DFT results

[DFT-r2SCAN] Bi2GeO5 in Cmc21, +1.5% biaxial strain in the (100) plane (remark: without LO-TO splitting): highest phonon wavenumber at q = 0 (without LO–TO splitting) = 860 cm^-1
[DFT-HSE06] ScZnNiIn in F-43m, cubic: average DOS within approximately ±0.2 eV of the Fermi level = 0.346 states/eV per atom, average Fermi velocity = 6.240 10⁵ m/s, G_H = 43.64 GPa, E_Hill = 114.7 GPa, C11 = 131.0 GPa, C12 = 88.23 GPa